Simulation summary

At the DFT-PBEsol level, Pd substituting for Fe in L10 NiFe (space group P4/mmm) (6.25% Pd) shows an average DOS within approximately ±0.4 eV of the Fermi level of 0.839 states/eV per atom, a spin polarization near the Fermi level of -30.90 %, a net spin magnetic moment per cell of 49.19 μ_B and a largest local spin magnetic moment μ_spin of 2.653 μ_B. According to DFT (r2SCAN), Nb4Co5Ni3 (space group Pm, #6) has an average DOS within approximately ±0.4 eV of the Fermi level of 1.319 states/eV per atom. At the DFT-PBEsol level, neutral antisite W on the Ta sublattice (W_Ta) (3-fold site) in Ta2NbWC3 (space group R3m, #160) (calculated in a cell of 28 atoms) shows an average DOS within approximately ±0.4 eV of the Fermi level of 0.375 states/eV per atom. According to OFR2, a Sb-on-S substitution (Sb_S) (next to 1 Bi and 2 In) in Bi2InS4I (space group C2/m, #12) (site fraction 1/24) has a net spin magnetic moment per cell of 1.003 μ_B and a largest local spin magnetic moment μ_spin of 0.138 μ_B.